amorphous In-Ga-Zn-O (In:Ga:Zn = 1:3:2), O atom (bonded to 2 In and 1 Ga; 3.19 Å from the defect) at an O vacancy (charge 0; the missing O was bonded to 1 In, 1 Ga and 1 Zn; nearest metals Zn at 1.5 Å, Ga at 1.6 Å, In at 2.5 Å, Ga at 3.1 Å and Ga at 3.1 Å)
functional: r2SCAN
remark: not checked against measurements; a learned potential made the glass; with the core hole its sign may differ
initial-state O 1s binding-energy shift (relative to its element's mean in the defect-free film): -0.54 eV
initial-state O 1s binding-energy shift (relative to the same atom without the defect): -0.06 eV